r²SCAN+rVV10 predicts that LaCuSb2 (P4/nmm) has a net spin moment of 0.00 μ_B/atom.
r²SCAN+rVV10 gives alpha-In2CdSe4 a net spin moment of 0.00 μ_B/atom.
PBEsol predicts that orthorhombic Al3Ga2Au (Cmcm) has a net spin moment of 0.00 μ_B/atom.
HSE06 predicts that cubic SnSrO3 has a net spin moment of 0.00 μ_B/atom.
r2SCAN gives trigonal GaZn2Cu2Li (P-3m1) a net spin moment of 0.00 μ_B/atom.
r²SCAN+rVV10 predicts that hexagonal PdIrBa2I (P-6m2) has a net spin moment of 0.00 μ_B/atom.
PBEsol gives rhombohedral IrLiO3 (R3c) a net spin moment of 0.00 μ_B/atom.
HSE06 gives orthorhombic NbCu3Se2S2 (Cmm2) a net spin moment of 0.00 μ_B/atom.
r2SCAN gives BaPbCl4 (I41/amd) a net spin moment of 0.00 μ_B/atom.
r2SCAN predicts that tetragonal Cd2Au4Ca (I4/mmm) has a net spin moment of 0.00 μ_B/atom.
PBE gives B2 CdCa (Pm-3m) a net spin moment of 0.00 μ_B/atom.
r²SCAN+D4 gives monoclinic BiThO6I (Pc) a net spin moment of 0.00 μ_B/atom.
r2SCAN predicts that rhombohedral OsMg2H6 (R-3) has a net spin moment of 0.00 μ_B/atom.
PBEsol predicts that tetragonal AlMg (P4/nmm) has a net spin moment of 0.00 μ_B/atom.
PBEsol predicts that trigonal Pt2ZrSc (P-3m1) has a net spin moment of 0.00 μ_B/atom.
r²SCAN+D4 predicts that monoclinic MoO3 (Cm) has a net spin moment of 0.00 μ_B/atom.
HSE06+D3 predicts that hexagonal Tl2S (P6_3/mmc) has a net spin moment of 0.00 μ_B/atom.
r²SCAN+rVV10 predicts that hexagonal SnBa3N (P6_3/mmc) has a net spin moment of 0.16 μ_B/atom.
r²SCAN+rVV10 gives Ba2ZrSeS3 (Immm) a net spin moment of 0.00 μ_B/atom.
r²SCAN+rVV10 predicts that trigonal CdMg2As2 (P-3m1) has a net spin moment of 0.00 μ_B/atom.
r2SCAN gives rhombohedral PbRh3Mg3 (R-3m) a net spin moment of 0.00 μ_B/atom.
r²SCAN+rVV10 predicts that trigonal Zn3Li3Si (P-3m1) has a net spin moment of 0.00 μ_B/atom.
r²SCAN+rVV10 gives CaPbCl4 (P4/mmm) a net spin moment of 0.00 μ_B/atom.
r2SCAN gives rhombohedral CuLaO3 a net spin moment of 0.00 μ_B/atom.